{"compound": "hexagonal vanadium diboride", "method": "PBEsol", "remark": "without LO-TO splitting", "ω_max(Γ) [1/cm]": 943}